DFT results

r²SCAN predicts that the P_Si-V_O complex in alpha-quartz SiO2 (spin-polarized, total moment 0 μB at charge state +3 and 1 μB at charge state +2, not the lowest-energy structure but a metastable one at charge state +2) (remark: it has rearranged away from the named sites; the pair isn't bound at some charges; an unsure charge correction) has a ΔQ (+3/+2) of 3.74 amu^½ Å and a maximum atomic displacement between charge states +3 and +2 of 0.41 angstrom.